We ran rev-vdW-DF2 on orthorhombic Hf2TiNbN4 (Pmmm, #47) (remark: doubtful: it includes the strain energy of another functional's geometry) and found that its formation enthalpy is -1.7 eV atom⁻¹.

When orthorhombic Sr2Lu2MnO6 (Cmce, #64) is calculated with PBE+U, the formation enthalpy is -3.1 eV atom⁻¹.

When hexagonal Be3Sn (P-6m2, #187) is calculated with PET-OMAD-S (machine-learned potential), the formation enthalpy is 0.7 eV atom⁻¹.

We ran PBE+D3(BJ) on rhombohedral Ta2SiS2 (R-3m, #166) and found that its formation enthalpy is -0.7 eV atom⁻¹.

We ran DFT (r2SCAN) on CsRbGa2BrCl5 (Imm2) (remark: doubtful: it includes the strain energy of another functional's geometry) and found that its formation enthalpy is -1.6 eV atom⁻¹.

We ran DFT-PBEsol on cubic PbSrTi2O6 (Fm-3m, #225) and found that its formation enthalpy is -3.0 eV atom⁻¹.

We ran DFT-PBEsol on RuO2 (I41/amd) and found that its formation enthalpy is -0.9 eV atom⁻¹. Measurements on RuO2 (P42/mnm) find a formation enthalpy of -72 kcal/mol (298 K).

When double perovskite Cs2AgInF6 (Fm-3m, #225) is calculated with PBE+D3(BJ), the formation enthalpy is -2.5 eV atom⁻¹.

When rhombohedral In4GaP5 (R3m, #160) is calculated with DFT-PBEsol, the formation enthalpy is -0.2 eV atom⁻¹.

When tetragonal MoWO6 (P4/mmm, #123) is calculated with DFT (r2SCAN), the formation enthalpy is -2.1 eV atom⁻¹.

When TaSnSe3Te (P3m1) is calculated with r2SCAN+rVV10 (remark: doubtful: it includes the strain energy of another functional's geometry), the formation enthalpy is -0.4 eV atom⁻¹.

We ran DFT (r2SCAN) on cubic IrCoNiAl (F-43m, #216) (remark: doubtful: it includes the strain energy of another functional's geometry) and found that its formation enthalpy is -0.4 eV atom⁻¹.